Calculated properties

| crystal | system | theory | remark | result |
|---|---|---|---|---|
| interstitial Li in amorphous TaC | relaxation started from the biggest holes in the network, averaged over sites | PBEsol on r²SCAN geometries | the same calculation in r2SCAN missed its lab check; a learned potential made the glass; the glass settled further at some sites; single hops understate the barrier to diffusion | barrier of the easiest single hop 1.74 eV |
| interstitial In in amorphous Ir45Ta55 | relaxation started from the biggest holes in the network, averaged over sites | PBEsol on r²SCAN geometries | the same calculation in r2SCAN missed its lab check; a learned potential made the glass; single hops understate the barrier to diffusion | barrier of the easiest single hop 1.55 eV |
| interstitial K in amorphous W50Si20N30 | relaxation started from the biggest holes in the network, averaged over sites | r²SCAN | this method missed its lab check; a learned potential made the glass; other atoms move most in some hops; single hops understate the barrier to diffusion | barrier of the easiest single hop 2.52 eV; solution energy at the easiest hop's saddle (against bulk K) 5.35 eV |
| interstitial Zn in amorphous NbN | relaxation started from the biggest holes in the network, averaged over sites | r²SCAN | this method missed its lab check; a learned potential made the glass; other atoms move most in some hops; single hops understate the barrier to diffusion | barrier of the easiest single hop 1.64 eV |